{"formula": "tetragonal LiCaMg2", "sg": "No. 123", "case": "under biaxial strain of +2.4% in the (001) plane", "xc": "PBEsol", "lowest ω_opt(Γ) (< 0 if imaginary) [cm^-1]": 157.3}
{"formula": "rhombohedral MgPbO3", "sg": "No. 161", "xc": "PBEsol", "lowest ω_opt(Γ) (< 0 if imaginary) [cm^-1]": 129.1}
{"formula": "tetragonal Pt2TiCu9", "sg": "No. 123", "xc": "MACE-MPA-0 (machine-learned potential)", "lowest ω_opt(Γ) (< 0 if imaginary) [cm^-1]": 69.37}
{"formula": "rhombohedral ScY2AlO6", "sg": "No. 146", "xc": "SevenNet-l3i5 (machine-learned potential)", "lowest ω_opt(Γ) (< 0 if imaginary) [cm^-1]": 150.8}
{"formula": "rhombohedral BeAu4Se6", "sg": "No. 166", "xc": "MACE-MPA-0 (machine-learned potential)", "lowest ω_opt(Γ) (< 0 if imaginary) [cm^-1]": -98.07}
{"formula": "trigonal CuZnO2", "sg": "No. 156", "xc": "revPBE", "lowest ω_opt(Γ) (< 0 if imaginary) [cm^-1]": 64.37}
{"formula": "tetragonal MgHg4S5", "sg": "No. 119", "xc": "PET-OMat-S (machine-learned potential)", "lowest ω_opt(Γ) (< 0 if imaginary) [cm^-1]": 26.34}
{"formula": "tetragonal Hg2ZnS2Se", "sg": "No. 119", "xc": "Stillinger-Weber (force field)", "lowest ω_opt(Γ) (< 0 if imaginary) [cm^-1]": 51.06}
{"formula": "cubic NiSi2", "sg": "No. 225", "xc": "r2SCAN", "lowest ω_opt(Γ) (< 0 if imaginary) [cm^-1]": 318.5}
{"formula": "trigonal Y2InN3", "sg": "No. 164", "xc": "PBE+D3(BJ)-ATM", "lowest ω_opt(Γ) (< 0 if imaginary) [cm^-1]": 94.87, "mean high-frequency relative permittivity": 9.015}
{"formula": "cubic BaF2", "sg": "Fm-3m", "case": "-3% biaxial strain in the (110) plane, other dimensions held", "xc": "MACE-MPA-0 (machine-learned potential)", "lowest ω_opt(Γ) (< 0 if imaginary) [cm^-1]": 184.2}
{"formula": "2H-Ge", "xc": "r2SCAN", "lowest ω_opt(Γ) (< 0 if imaginary) [cm^-1]": 53.85}
{"formula": "trigonal Cd2HgS3", "sg": "No. 156", "case": "under biaxial strain of +1% in the (0001) plane", "xc": "PBE", "lowest ω_opt(Γ) (< 0 if imaginary) [cm^-1]": 26.50}
{"formula": "tetradymite-type Sb2SeTe2", "case": "uniaxially strained by +1.5% along [11-20]", "xc": "LDA", "lowest ω_opt(Γ) (< 0 if imaginary) [cm^-1]": 50.35}
{"formula": "monoclinic ScCu3In2O6", "sg": "No. 12", "xc": "MACE-MPA-0 (machine-learned potential)", "lowest ω_opt(Γ) (< 0 if imaginary) [cm^-1]": 59.69}
{"formula": "hexagonal close-packed Ru", "case": "+3% (10-10) biaxial strain, out-of-plane dimension fixed", "xc": "EAM (force field)", "lowest ω_opt(Γ) (< 0 if imaginary) [cm^-1]": 188.1}
{"formula": "trigonal In3PAs2", "sg": "No. 156", "case": "uniaxially strained by +2% along [0001]", "xc": "GFN1-xTB (tight binding)", "lowest ω_opt(Γ) (< 0 if imaginary) [cm^-1]": 22.10}
{"formula": "matlockite-type BaFI", "xc": "PBEsol", "lowest ω_opt(Γ) (< 0 if imaginary) [cm^-1]": 65.97, "mean high-frequency relative permittivity": 3.903, "mean long-wavelength refractive index": 1.976, "refractive index difference ne − no": -0.048}
{"formula": "orthorhombic SnSiO4", "sg": "No. 20", "case": "uniaxially strained by +1.6% along [100]", "xc": "PBE", "lowest ω_opt(Γ) (< 0 if imaginary) [cm^-1]": 46.80, "mean high-frequency relative permittivity": 2.701, "mean long-wavelength refractive index": 1.643}
{"formula": "θ-TaN", "xc": "MACE-MPA-0 (machine-learned potential)", "lowest ω_opt(Γ) (< 0 if imaginary) [cm^-1]": 420.7}
{"formula": "tetragonal SnGe3", "sg": "No. 115", "xc": "r2SCAN", "lowest ω_opt(Γ) (< 0 if imaginary) [cm^-1]": 66.89}
{"formula": "Sb4S3SeTe2", "case": "sheet, +4% uniaxial strain along a shortest lattice vector", "xc": "PET-OMat-S (machine-learned potential)", "lowest ω_opt(Γ) (< 0 if imaginary) [cm^-1]": -54.43}
{"formula": "Sc2InGaSe6", "sg": "P-3m1", "xc": "PBE", "lowest ω_opt(Γ) (< 0 if imaginary) [cm^-1]": 26.72}
{"formula": "WMoS4", "case": "two-dimensional crystal, in-plane strain: -2%, biaxial", "xc": "Stillinger-Weber (force field)", "lowest ω_opt(Γ) (< 0 if imaginary) [cm^-1]": 143.0}